According to LDA, In at the Sn position (next to 6 S) in Sn3PtS7Se (#8) (substituted fraction x = 1/6) (remark: doubtful) has a total spin magnetic moment of the cell of 0.200 μB and a largest atomic spin magnetic moment of 0.045 μB.